Simulation summary

RPBE gives a single Co adatom on Pt(100) (remark: the same calculation in r2SCAN+rVV10 missed its lab check on metal adatoms) an adsorption energy relative to the free atom (negative = bound) of -4.197 eV.

r²SCAN+rVV10 predicts that a single Cl_ad on bare, dimerized Si(100) (buckled, p(2×2)) (remark: not checked against measurements) has an adsorption energy relative to the free atom (negative = bound) of -4.054 eV.

RPBE predicts that one adsorbed Y atom on an Al(100) substrate (remark: the same calculation in r2SCAN+rVV10 missed its lab check on metal adatoms) has an adsorption energy relative to the free atom (negative = bound) of -3.594 eV.

rev-vdW-DF2 gives a single Hf atom adsorbed on the bare (001) surface of W2N in the tetragonal β-Mo2N structure (remark: the same calculation in r2SCAN+rVV10 missed its lab check on metal adatoms; the adatom is metastable, as it's lower once it enters or rearranges the surface; the surface is metastable, as it has a lower form) an adsorption energy relative to the free atom (negative = bound) of -6.075 eV.

r²SCAN+rVV10 predicts that a single Pb adatom on the adsorbate-free Ti-terminated TiN(111) face (remark: this method missed its lab check on metal adatoms; the slab's magnetism may be an artefact) has an adsorption energy relative to the free atom (negative = bound) of -4.202 eV.

DFT (PBEsol) predicts that one adsorbed Os atom on an Mo(110) substrate (remark: the same calculation in r2SCAN+rVV10 missed its lab check on metal adatoms) has an adsorption energy relative to the free atom (negative = bound) of -8.272 eV.

r²SCAN+rVV10 predicts that one adsorbed Fe atom on an Nb(110) substrate (remark: this method missed its lab check on metal adatoms; functionals disagree on its spin) has an adsorption energy relative to the free atom (negative = bound) of -3.863 eV.